Calculated properties

Q: What does r2SCAN+rVV10 give for the (010) surface of Mg2HgTe3 (Cc)?
A: The specific surface energy is 0.36 J/m2.

Q: What does r2SCAN+rVV10 give for the (210) facet of BiNbO6Ti (No. 33)?
A: The specific surface energy is 0.95 J/m2.

Q: What does r2SCAN+rVV10 give for the (010) facet of Ca2IrLa (No. 62)?
A: The specific surface energy is 0.69 J/m2.

Task: estimate the r2SCAN+rVV10 result for the (100) facet of monoclinic P2Zn.
Answer: specific surface energy 0.74 J/m2

Q: What does r2SCAN+rVV10 give for the (110) surface of AgCuAl2S4 (I-4)?
A: The specific surface energy is 0.96 J/m2.

Q: What does r²SCAN give for the (0001) surface of Ti4C3Bi (R-3m)?
A: The specific surface energy is 0.29 J/m2.

Q: What does r²SCAN give for the (100) facet of B6Ho (No. 221) (remark: perhaps lowered by a distortion)?
A: The specific surface energy is 2.07 J/m2.

Q: What does r2SCAN+rVV10 give for the (001) surface of Sr7W4O19 (C2/m)?
A: The specific surface energy is 0.95 J/m2.